DFT results

DFT-r2SCAN predicts that Mn4Fe10AlB4 in P-42m, No. 111 has an in-plane strain for the best match to the MgO(001) substrate without symmetry breaking of 2.1 %, a minimal coincident interface area (MCIA) with MgO(001) at 2% tolerance of 150 Å², an epitaxial strain on MgO(001) (best simple symmetry-preserving lattice match) of 2.1 % and an epitaxial strain on MgO(001) (best simple match) of 2.1 %.